Simulation summary

Within r²SCAN, Co5Fe2Ni3 (P3m1) is found to have a net magnetization of 1.68 μB/atom.